First-principles data

compound  case  method  remark  standard deviation of the complete electron paramagnetic resonance line shape from hyperfine coupling to indium, gallium and hydrogen nuclei [mT]  standard deviation of the full EPR spectrum due to In, Ga and H hyperfine splittings excluding the largest-contributing nucleus [mT]  fractional spin participation ratio in a supercell of approximately 170 atoms
amorphous InGaZnO4 of low density (4.75 g/cm³)  O vacancy holding two H (charge +1; as H2; the missing O was bonded to 2 In, 1 Ga and 1 Zn; nearest metals Zn at 2.2 Å, Ga at 2.3 Å, In at 2.6 Å, In at 2.6 Å and Ga at 3.2 Å)  LAK on r2SCAN geometries  not checked against measurements; a learned potential made the glass; this form is never the stable one in HSE06  72.6  40.4  0.044